With r²SCAN, we obtain for a Zn atom (neighbours O at 1.94, 1.99, 2.01 and 2.02 Å; nearest metal Zn at 2.92 Å; 2.48 Å from the defect) at interstitial H (charge 0; as H on metal; nearest metals Zn at 1.8 Å, Zn at 1.8 Å, Zn at 2.5 Å, Zn at 2.6 Å and Ga at 2.8 Å) in low-density amorphous structure of InGaZnO4 at 5.53 grams per cubic centimetre (remark: a learned potential made the glass; the structure isn't a minimum in HSE06; the isotropic part lacks core polarization; this form is never the stable one in HSE06) an isotropic ⁶⁷Zn hyperfine coupling of -6.4 MHz, a principal ⁶⁷Zn hyperfine value (smallest in size) of -5.5 MHz, a principal ⁶⁷Zn hyperfine value (middle in size) of -6.4 MHz and a principal ⁶⁷Zn hyperfine value (largest in size) of -7.2 MHz.

Calculations on a Zn atom (neighbours O at 2.01, 2.01 and 2.13 Å; nearest metal Ga at 2.68 Å; 3.33 Å from the defect) at an O vacancy holding one H (charge 0; as H on metal; the missing O was bonded to 2 Ga and 2 Zn; nearest metals Ga at 1.8 Å, Zn at 2.6 Å, Zn at 2.8 Å, Zn at 3.3 Å and Ga at 3.4 Å) in amorphous gallium-zinc oxide (1:2 Ga:Zn) with r²SCAN (remark: not checked against measurements; a learned potential made the glass; the isotropic part lacks core polarization; this form is never the stable one in HSE06) yield an isotropic ⁶⁷Zn hyperfine coupling of 254 MHz, a principal ⁶⁷Zn hyperfine value (smallest in size) of 242 MHz, a principal ⁶⁷Zn hyperfine value (middle in size) of 246 MHz and a principal ⁶⁷Zn hyperfine value (largest in size) of 274 MHz.

Calculations on a Zn atom (neighbours O at 1.97, 2.03, 2.07, 2.13 and 2.14 Å; nearest metal Ga at 2.79 Å; 3.32 Å from the defect) at interstitial H (charge 0; as H on metal; nearest metals Zn at 1.8 Å, Zn at 2.4 Å, Ga at 2.7 Å, Ga at 2.8 Å and In at 3.3 Å) in non-crystalline In–Ga–Zn oxide with [In]:[Ga]:[Zn] = 1:3:6 with LAK on r2SCAN geometries (remark: a learned potential made the glass; the structure isn't a minimum in HSE06; the isotropic part lacks core polarization; this form is never the stable one in HSE06) yield an isotropic ⁶⁷Zn hyperfine coupling of -3.9 MHz, a principal ⁶⁷Zn hyperfine value (smallest in size) of -3.7 MHz, a principal ⁶⁷Zn hyperfine value (middle in size) of -3.8 MHz and a principal ⁶⁷Zn hyperfine value (largest in size) of -4.1 MHz.

With HSE06 on r2SCAN geometries, we obtain for a Zn atom (neighbours O at 1.97, 2.02, 2.02 and 2.05 Å; H at 1.78 Å; nearest metal Zn at 2.76 Å; 1.78 Å from the defect) at interstitial H (charge 0; as H on metal; nearest metals Zn at 1.8 Å, Zn at 1.9 Å, In at 2.1 Å, Zn at 2.1 Å and In at 3.2 Å) in non-crystalline In–Ga–Zn oxide with [In]:[Ga]:[Zn] = 5:1:6 (remark: a learned potential made the glass; the structure isn't a minimum in HSE06; the isotropic part lacks core polarization; this form is never the stable one in HSE06) an isotropic ⁶⁷Zn hyperfine coupling of -30.8 MHz, a principal ⁶⁷Zn hyperfine value (smallest in size) of -17.7 MHz, a principal ⁶⁷Zn hyperfine value (middle in size) of -34.9 MHz and a principal ⁶⁷Zn hyperfine value (largest in size) of -39.9 MHz.

Calculations on a Zn atom (neighbours O at 1.93, 1.95, 1.95 and 2.11 Å; nearest metal Zn at 2.75 Å; 3.79 Å from the defect) at an O vacancy (charge +1; the missing O was bonded to 1 Ga and 2 Zn; nearest metals Ga at 1.6 Å, Zn at 1.8 Å, Zn at 2.3 Å, Ga at 3.1 Å and Ga at 3.5 Å) in amorphous gallium-zinc oxide (1:1 Ga:Zn) with LAK on r2SCAN geometries (remark: not checked against measurements; a learned potential made the glass; the isotropic part lacks core polarization; this form is never the stable one in HSE06) yield an isotropic ⁶⁷Zn hyperfine coupling of -4.7 MHz, a principal ⁶⁷Zn hyperfine value (smallest in size) of -4.3 MHz, a principal ⁶⁷Zn hyperfine value (middle in size) of -4.7 MHz and a principal ⁶⁷Zn hyperfine value (largest in size) of -4.9 MHz.

Calculations on a Zn atom (neighbours O at 1.90 and 1.95 Å; nearest metal Ga at 2.82 Å; 1.78 Å from the defect) at an O vacancy holding one H (charge 0; as H on metal; the missing O was bonded to 1 Ga and 3 Zn; nearest metals Zn at 1.8 Å, Ga at 1.8 Å, Zn at 2.9 Å, Zn at 3.4 Å and Zn at 3.4 Å) in amorphous In-Ga-Zn oxide (In:Ga:Zn = 1:1:2) with r²SCAN (remark: not checked against measurements; a learned potential made the glass; the isotropic part lacks core polarization; this form is never the stable one in HSE06) yield an isotropic ⁶⁷Zn hyperfine coupling of 263 MHz, a principal ⁶⁷Zn hyperfine value (smallest in size) of 250 MHz, a principal ⁶⁷Zn hyperfine value (middle in size) of 257 MHz and a principal ⁶⁷Zn hyperfine value (largest in size) of 282 MHz.

Calculations on the metal with the most spin at an O vacancy holding two H (charge +1; with a neutral H atom or a hole on O) in amorphous In-Zn oxide (In:Zn = 1:3) with r²SCAN (remark: a learned potential made the glass; the isotropic part lacks core polarization; such forms are almost never the stable ones; some sites aren't minima in HSE06; some sites ionize in HSE06) yield an isotropic ⁶⁷Zn hyperfine coupling (mean over 4 sites where that is Zn) of -30.0 MHz, an isotropic ⁶⁷Zn hyperfine coupling (lowest of 4 sites where that is Zn) of -58.0 MHz, an isotropic ⁶⁷Zn hyperfine coupling (highest of 4 sites where that is Zn) of -4.0 MHz and a scatter (1σ) of the isotropic ⁶⁷Zn hyperfine coupling (over 4 sites where that is Zn) of 30 MHz.

Calculations on a Zn atom (neighbours O at 1.92, 1.95 and 1.96 Å; nearest metal Zn at 2.53 Å; 2.19 Å from the defect) with the most spin in its sphere at an O vacancy (charge +1; the missing O was bonded to 5 Zn; nearest metals Zn at 2.2 Å, Zn at 2.2 Å, Zn at 2.3 Å, Zn at 2.4 Å and Zn at 2.7 Å) in amorphous gallium-zinc oxide (1:5 Ga:Zn) with r²SCAN (remark: not checked against measurements; a learned potential made the glass; it may ionize in a larger cell; the isotropic part lacks core polarization; this form is never the stable one in HSE06) yield an isotropic ⁶⁷Zn hyperfine coupling of 228 MHz, a principal ⁶⁷Zn hyperfine value (smallest in size) of 218 MHz, a principal ⁶⁷Zn hyperfine value (middle in size) of 221 MHz and a principal ⁶⁷Zn hyperfine value (largest in size) of 245 MHz.

Calculations on a Zn atom (neighbours O at 1.88, 1.92 and 2.03 Å; nearest metal Ga at 2.85 Å; 2.11 Å from the defect) at an O vacancy (charge +1; the missing O was bonded to 2 In and 2 Zn; nearest metals In at 2.0 Å, Zn at 2.1 Å, Zn at 2.3 Å, In at 2.8 Å and Zn at 3.2 Å) in non-crystalline In–Ga–Zn oxide with [In]:[Ga]:[Zn] = 1:3:2 with r²SCAN (remark: not checked against measurements; a learned potential made the glass; the isotropic part lacks core polarization; this form is never the stable one in HSE06) yield an isotropic ⁶⁷Zn hyperfine coupling of 52.1 MHz, a principal ⁶⁷Zn hyperfine value (smallest in size) of 47.0 MHz, a principal ⁶⁷Zn hyperfine value (middle in size) of 49.8 MHz and a principal ⁶⁷Zn hyperfine value (largest in size) of 59.5 MHz.

Calculations on a Zn atom (neighbours O at 1.96, 1.97, 1.98 and 2.06 Å; H at 1.85 Å; nearest metal Ga at 2.96 Å; 1.85 Å from the defect) at an O vacancy holding one H (charge 0; as H on metal; the missing O was bonded to 2 Ga and 1 Zn; nearest metals Ga at 1.6 Å, Ga at 1.8 Å, Zn at 2.2 Å, Ga at 2.9 Å and Ga at 3.1 Å) in amorphous gallium-zinc oxide (5:1 Ga:Zn) with r²SCAN (remark: not checked against measurements; a learned potential made the glass; it may ionize in a larger cell; the isotropic part lacks core polarization; this form is never the stable one in HSE06) yield an isotropic ⁶⁷Zn hyperfine coupling of 29.8 MHz, a principal ⁶⁷Zn hyperfine value (smallest in size) of 27.0 MHz, a principal ⁶⁷Zn hyperfine value (middle in size) of 28.2 MHz and a principal ⁶⁷Zn hyperfine value (largest in size) of 34.3 MHz.

With LAK on r2SCAN geometries, we obtain for a Zn atom (neighbours O at 1.93, 1.96 and 2.02 Å; nearest metal Zn at 2.99 Å; 2.16 Å from the defect) at an O vacancy (charge +1; the missing O was bonded to 1 In, 1 Ga and 2 Zn; nearest metals Ga at 1.8 Å, Zn at 2.2 Å, In at 2.5 Å, Zn at 2.6 Å and Zn at 3.2 Å) in non-crystalline In–Ga–Zn oxide with [In]:[Ga]:[Zn] = 1:1:4 (remark: not checked against measurements; a learned potential made the glass; the isotropic part lacks core polarization; this form is never the stable one in HSE06) an isotropic ⁶⁷Zn hyperfine coupling of 85.0 MHz, a principal ⁶⁷Zn hyperfine value (smallest in size) of 79.0 MHz, a principal ⁶⁷Zn hyperfine value (middle in size) of 80.0 MHz and a principal ⁶⁷Zn hyperfine value (largest in size) of 94.0 MHz.

Calculations on a Zn atom (neighbours O at 1.92, 1.96, 1.97 and 1.99 Å; H at 1.77 Å; nearest metal Ga at 2.91 Å; 1.77 Å from the defect) at an O vacancy holding two H (charge +1; as two H on metals; the missing O was bonded to 2 Ga and 2 Zn; nearest metals Ga at 2.2 Å, Zn at 2.4 Å, Ga at 2.4 Å, Zn at 2.6 Å and Ga at 3.6 Å) in amorphous gallium-zinc oxide (2:1 Ga:Zn) with HSE06 on r2SCAN geometries (remark: a learned potential made the glass; the isotropic part lacks core polarization; this form is never the stable one in HSE06) yield an isotropic ⁶⁷Zn hyperfine coupling of -36.6 MHz, a principal ⁶⁷Zn hyperfine value (smallest in size) of -22.3 MHz, a principal ⁶⁷Zn hyperfine value (middle in size) of -36.6 MHz and a principal ⁶⁷Zn hyperfine value (largest in size) of -51.0 MHz.

With HSE06 on r2SCAN geometries, we obtain for a Zn atom (neighbours O at 1.93, 1.97, 2.00 and 2.13 Å; nearest metal Zn at 3.00 Å; 4.0 Å from the defect) at interstitial H (charge 0; as H on metal; nearest metals Zn at 1.7 Å, In at 2.1 Å, In at 3.0 Å, In at 3.1 Å and In at 3.2 Å) in amorphous indium-zinc oxide (5:1 In:Zn) (remark: a learned potential made the glass; the structure isn't a minimum in HSE06; the isotropic part lacks core polarization; this form is never the stable one in HSE06) an isotropic ⁶⁷Zn hyperfine coupling of -8.6 MHz, a principal ⁶⁷Zn hyperfine value (smallest in size) of -3.4 MHz, a principal ⁶⁷Zn hyperfine value (middle in size) of -10.8 MHz and a principal ⁶⁷Zn hyperfine value (largest in size) of -11.5 MHz.

Calculations on a Zn atom (neighbours O at 1.82, 1.97 and 1.99 Å; nearest metal Zn at 2.78 Å; 2.02 Å from the defect) at an O vacancy (charge +1; the missing O was bonded to 1 Ga and 2 Zn; nearest metals Ga at 1.8 Å, Zn at 2.0 Å, Zn at 2.3 Å, Ga at 3.2 Å and Ga at 3.5 Å) in non-crystalline In–Ga–Zn oxide with [In]:[Ga]:[Zn] = 1:4:1 with LAK on r2SCAN geometries (remark: not checked against measurements; a learned potential made the glass; the isotropic part lacks core polarization; this form is never the stable one in HSE06) yield an isotropic ⁶⁷Zn hyperfine coupling of 45.0 MHz, a principal ⁶⁷Zn hyperfine value (smallest in size) of 38.7 MHz, a principal ⁶⁷Zn hyperfine value (middle in size) of 44.0 MHz and a principal ⁶⁷Zn hyperfine value (largest in size) of 52.4 MHz.

Calculations on a Zn atom (neighbours O at 1.87, 1.88 and 1.96 Å; nearest metal Ga at 2.96 Å; 2.08 Å from the defect) at an O vacancy (charge +1; the missing O was bonded to 2 In and 2 Zn; nearest metals In at 1.9 Å, Zn at 2.1 Å, In at 2.4 Å, Zn at 2.5 Å and Zn at 3.5 Å) in non-crystalline In–Ga–Zn oxide with [In]:[Ga]:[Zn] = 2:1:3 with HSE06 on r2SCAN geometries (remark: not checked against measurements; a learned potential made the glass; the isotropic part lacks core polarization; this form is never the stable one in HSE06) yield an isotropic ⁶⁷Zn hyperfine coupling of 28.8 MHz, a principal ⁶⁷Zn hyperfine value (smallest in size) of 21.6 MHz, a principal ⁶⁷Zn hyperfine value (middle in size) of 26.6 MHz and a principal ⁶⁷Zn hyperfine value (largest in size) of 38.2 MHz.

Calculations on a Zn atom (neighbours O at 2.03, 2.03, 2.04 and 2.09 Å; nearest metal Zn at 3.14 Å; 4.59 Å from the defect) at an O vacancy (charge +1; the missing O was bonded to 2 In and 1 Ga; nearest metals Ga at 1.8 Å, In at 2.0 Å, In at 2.9 Å, In at 3.3 Å and Zn at 3.3 Å) in non-crystalline In–Ga–Zn oxide with [In]:[Ga]:[Zn] = 3:1:1 with LAK on r2SCAN geometries (remark: not checked against measurements; a learned potential made the glass; the isotropic part lacks core polarization; this form is never the stable one in HSE06) yield an isotropic ⁶⁷Zn hyperfine coupling of 37.7 MHz, a principal ⁶⁷Zn hyperfine value (smallest in size) of 36.1 MHz, a principal ⁶⁷Zn hyperfine value (middle in size) of 36.5 MHz and a principal ⁶⁷Zn hyperfine value (largest in size) of 40.5 MHz.